Computed values

At the r2SCAN+rVV10 level, the reaction 1/2 F2(g) → F(surface) on F-covered Pd(111) at a coverage of 3.8 F atoms/nm², starting from the clean surface (0.79 nm² cell) (remark: this method missed its lab check; its electronic state is in doubt; r2SCAN+rVV10's magnetism here may be an artefact) shows a mean reaction energy (from zero up to this coverage) of -2.52 eV and a mean reaction energy (from 1.3 per nm² up to this coverage) of -2.53 eV.
At the ωB97M-V/SMD//B3LYP-D4 with 12 explicit outer waters and a learned potential's vibrations level, the aqueous conversion of [Ge(H3SiO4)2(OH)3(H2O)]⁻ (octahedral, singlet, ligand bound by 2 O, protonated at O ×6) to [Ge(H3SiO4)2(OH)3]⁻ (trigonal bipyramidal, singlet, ligand bound by 2 O, protonated at O ×6) (balanced by liquid water; ligand, in any protonation state: silicate) (remark: not checked against measurements; unsure by about 10 kJ/mol) shows a standard Gibbs energy change at 25 °C of 8.0 kJ/mol.